[r²SCAN] monoclinic In3 Pd1 Sn1 (C2/m): nearest-neighbour bond length d(Pd–Sn) = 2.71 angstrom, nearest-neighbour bond length d(Pd–In) = 2.72 angstrom
[r²SCAN+rVV10] orthorhombic Ag2 Ga1 Sn1 Te4 (Fmm2): real part of the relative permittivity at 633 nm = 7.4, absorptive part ε2 of the complex permittivity for 633 nm light = 3.7
[r²SCAN] hexagonal Au1 H3 Na1 Rb1 (P6_3/mmc): theoretical direct band gap with SOC = 2.51 eV
[r²SCAN] Ir3Si2 (P-3m1): wavelength at the reflectance minimum = 740 nm, R_min at the reflectivity dip = 38 %